Simulation summary

Within r2SCAN molecular dynamics, a knocked-on phosphorus atom in indium phosphide InP (F-43m) (bonded to 4 In, 144-atom cell at 0 K, kicked along [0.75 0.4 1], 54° from pointing at a bonded neighbour, on a line that passes 1.4 Å from the P atom 3.9 Å ahead) is found to have a peak displacement of the struck atom (6.91 eV recoil) of 2.46 angstrom, a peak displacement of the struck atom (8.29 eV recoil) of 2.85 angstrom, a peak displacement of the struck atom (9.95 eV recoil) of 4.21 angstrom, a peak displacement of the struck atom (11.9 eV recoil) of 5.60 angstrom, a peak displacement of the struck atom (13.1 eV recoil) of 5.54 angstrom and a peak displacement of the struck atom (14.3 eV recoil) of 6.74 angstrom.

A knocked-on aluminum atom in aluminum fluoride AlF3 (α-AlF3 structure, bonded to 6 F, 176-atom cell at 0 K, kicked about 3° off [10-10], 40° from pointing at a bonded neighbour, on a line that passes 1.1 Å from the F atom 1.4 Å ahead) was studied in r2SCAN molecular dynamics, where its peak displacement of the struck atom (35.7 eV recoil) equals 4.26 angstrom, its peak displacement of the struck atom (42.8 eV recoil) equals 4.83 angstrom, its peak displacement of the struck atom (51.4 eV recoil) equals 5.71 angstrom, its peak displacement of the struck atom (61.6 eV recoil) equals 6.39 angstrom, its peak displacement of the struck atom (74 eV recoil) equals 6.60 angstrom and its peak displacement of the struck atom (81 eV recoil) equals 6.61 angstrom.